| crystal | system | functional | remark | result |
|---|---|---|---|---|
| H interstitial in an amorphous In-Zn mixed oxide (In:Zn = 2:1 by moles of metal) | 168-atom model no. 1 | DD-PBE0 + transition-state theory with r2SCAN prefactors | a learned potential made the glass; the activation energy is too high, to judge by measurements | log10 of the frequency factor D_0 for diffusion in cm²/s, charge +1, 100–400 °C -0.9 |
| amorphous In-Ga-Zn oxide (In:Ga:Zn = 2:3:1) | O atom (bonded to 3 Ga; to 1 In and 2 Ga without the defect; 2.69 Å from the defect) at an O vacancy with one H 6.0 Å away (charge -1; as H on metal; the missing O was bonded to 1 In and 2 Ga; the metals nearest to the vacant site are In at 2.0 Å, Zn at 2.3 Å, Ga at 2.5 Å, Ga at 3.0 Å and In at 3.1 Å) | r2SCAN meta-GGA | not checked against measurements; a learned potential made the glass; it may ionize in a larger cell; metals trap two of the electrons, and in HSE06 such forms are almost never as stable as charge +1; without the cell's charged background, about 0.2 eV higher per unit of positive charge; with the core hole its sign may differ | O 1s BE shift (initial state only) vs. mean O BE of the defect-free film 0.03 eV; initial-state contribution to the O 1s binding energy shift, referenced to the same atom with no defect present -0.22 eV |